{"compound": "Ru at the Σ7 (111) twist grain boundary of fcc Cu", "system": "dopant on Cu site, 0.86 dopant atoms/nm²", "method": "r2SCAN + Landauer transport", "remark": "this method missed its lab check on pure metals' clean boundaries; the solute hardly binds there; the solute's site lies off the boundary plane; the solute changed the boundary's structure; may not be converged", "segregation-induced change in GB specific resistance [fΩ m²]": 0.137, "specific resistance [fΩ m²]": 0.241, "mean electron reflectivity [%]": 21.2, "area-normalised Landauer conductance, G/A [×10¹⁵ S/m²]": 0.8801}
{"compound": "S at the Σ5 (310)[001] symmetric tilt grain boundary in bcc W", "system": "interstitial solute, 3.15×10¹⁴ atoms/cm²", "method": "r2SCAN + Landauer transport", "remark": "this method missed its lab check on pure metals' clean boundaries; the solute changed the boundary's structure; the functionals differ widely on the added resistance; may not be converged", "segregation-induced change in GB specific resistance [fΩ m²]": 0.16, "specific resistance [fΩ m²]": 1.29, "mean electron reflectivity [%]": 52.9, "area-normalised Landauer conductance, G/A [×10¹⁵ S/m²]": 0.4100}
{"compound": "O at the (221)[1-10] Σ9 STGB of fcc Ir", "system": "dopant on Ir site, 1.13 dopant atoms/nm²", "method": "r2SCAN + Landauer transport", "remark": "this method missed its lab check on pure metals' clean boundaries; may not be converged", "segregation-induced change in GB specific resistance [fΩ m²]": 0.052, "specific resistance [fΩ m²]": 0.686, "mean electron reflectivity [%]": 57.3, "area-normalised Landauer conductance, G/A [×10¹⁵ S/m²]": 0.8353}